According to r²SCAN, theta-Al₂Cu has a power reflection coefficient at 589 nm of 68.00 %, a n at 589 nm of 3.372, a k at 589 nm of 4.799, a n at 193 nm of 0.570 and a k at 193 nm of 2.208.
At the r²SCAN level, NiAl6 (R-3) shows a power reflection coefficient at 589 nm of 72.49 %, a n at 589 nm of 2.891, a k at 589 nm of 5.186, a n at 193 nm of 0.446 and a k at 193 nm of 2.453.
According to TASK, Se substituting for C in C (Fd-3m) (1 in 54) (remark: doubtful: the moment doesn't fit the electron count, so bands are partly filled on this k-mesh) has a power reflection coefficient at 589 nm of 7.421 %, a n at 589 nm of 0.955, a k at 589 nm of 0.551, a n at 193 nm of 2.809 and a k at 193 nm of 0.374.
At the r²SCAN level, CaCu2O3 (Pmmn) shows a power reflection coefficient at 589 nm of 12.49 %, a n at 589 nm of 1.410, a k at 589 nm of 0.798, a n at 193 nm of 1.698 and a k at 193 nm of 1.122.
At the r²SCAN level, Sr₂As₅P (Cm) shows a power reflection coefficient at 589 nm of 37.40 %, a n at 589 nm of 3.898, a k at 589 nm of 0.956, a n at 193 nm of 1.613 and a k at 193 nm of 2.262.
At the GGA-PBEsol level, Ir₁₀CoAu (C2/m) shows a power reflection coefficient at 589 nm of 75.87 %, a n at 589 nm of 2.877 and a n at 193 nm of 0.995.
At the r²SCAN level, Mn₂Co₂Ni₅ (C2/m) shows a power reflection coefficient at 589 nm of 60.41 %, a n at 589 nm of 3.035, a n at 193 nm of 0.955 and a k at 193 nm of 1.941.
At the r²SCAN level, a Bi-on-Si substitution (6-fold site) in BaSi₄O₉ (P6̄c2) (1 out of 8) shows a power reflection coefficient at 589 nm of 8.874 %, a n at 589 nm of 1.841, a k at 589 nm of 0.096, a n at 193 nm of 1.901 and a k at 193 nm of 0.140.